Formula; Theory; Remark; Result
isolated Al adatom on Al(111) with 0.25 ML of Mn substituted into the surface layer; transition-state theory on r²SCAN+rVV10 with PBEsol's prefactor; "not checked against measurements; the adatom is metastable, as it's lower once it enters or rearranges the surface; the adatom is partly embedded, or the surface buckles under it; the added element's arrangement is assumed"; rate per path of hopping in the easiest direction (25 °C) 3.2e+11 s⁻¹
single B atom adsorbed on Rh(111); transition-state theory on PBEsol; the same calculation in r2SCAN+rVV10 missed its lab check on barriers; "rate per path of hopping in the easiest direction (25 °C) 26000 s⁻¹; rate per path of hopping in the easiest direction (100 °C) 1.4e+06 s⁻¹; rate per path of hopping in the easiest direction (250 °C) 1.3e+08 s⁻¹; rate per path of hopping in the easiest direction (400 °C) 1.6e+09 s⁻¹"